{"compound": "GeSiN2O", "space_group": "Cm", "system": "+1% biaxial strain in the (001) plane", "method": "HSE06", "calculated electronic band gap [eV]": 5.28}
{"compound": "Tl3In2Cl2Br3", "space_group": "Cm", "system": "+1.2% biaxial strain in the (001) plane", "method": "HSE06", "calculated electronic band gap [eV]": 2.56}